Calculated properties

When a neutral Nb vacancy in LiNbO2 (P63/mmc) (32-atom cell, from the pure elements) is calculated with DFT (r2SCAN), the defect formation energy is 3.91 eV.
We ran r2SCAN+D3(BJ) on neutral interstitial F (Fᵢ) in NaAuF₄ (sodium tetrafluoroaurate(III)) (I4/mcm, tetragonal) (24-atom cell, from the pure elements) (remark: doubtful: it includes the strain energy of another functional's geometry) and found that its defect formation energy is 0.55 eV.
When Cs2AgBiI6 (Fm-3m) is calculated with DFT-PBEsol, the largest normal-mode wavenumber at the simulation cell's Brillouin-zone center is 132.0 cm⁻¹.
We ran DFT-PBEsol on the (100) face of NbIrSi (niobium iridium silicide) (Pnma, orthorhombic) (12.8 Å film) and found that its mean nearest-neighbor separation is 2.471 Å, its slab thickness between the outermost nuclei is 12.46 Å and its minimum nearest-neighbour distance is 2.357 Å.
When the (111) face of L12 VIr₃ (6.6 Å film) is calculated with DFT-PBEsol, the surface energy is 2.91 J m⁻².
We ran HSEsol on InGa4As5 (R3m) and found that its theoretical VBM–CBM gap is 0.76 eV. In the lab, Ga0.8In0.2As (alloy, F-43m) shows a band gap of 1.13 eV (film, 300 K, direct; epitaxial single crystal on (100) GaAs, n = 1e17-1e18 cm-3, electroreflectance).
We ran DFT-PBEsol on Mn₃Co₃SO₅ (P31m, trigonal) (remark: not the ground state) and found that its DOS within ~0.4 eV of EF is 0.709 states/eV per atom, its DOS spin polarization near EF is 7.58 % and its highest spin moment of any atom is 3.681 μ_B.
We ran DFT (r2SCAN) on the (010) face of PtSeTe (Cm, monoclinic) (3.9 Å film) (remark: doubtful: it includes the strain energy of another functional's geometry) and found that its surface energy is 0.50 J m⁻².
We ran WC on a Si dopant on a Ga site (SiGa) in zinc blende gallium mononitride (1 in 16) (remark: doubtful) and found that its substitutional energy is -0.31 eV.
We ran DFT (LDA) on a Pb dopant on a Ga site (PbGa) in In₃GaO₆ (indium gallium oxide) (R3, rhombohedral) (1 in 4) (remark: doubtful) and found that its theoretical width of the largest electronic gap close to EF is 0.565 eV.
When the (010) surface of HfWO4 (Cmmm) (10.4 Å film) is calculated with DFT-PBEsol, the surface energy is 1.03 J m⁻².
We ran DFT-PBEsol on P substituting for O (site 2 of 6) in MgCdZn6O8 (Cm) (1 in 16) (remark: doubtful) and found that its net spin magnetic moment per cell is 0.333 μ_B and its highest spin moment of any atom is 0.084 μ_B.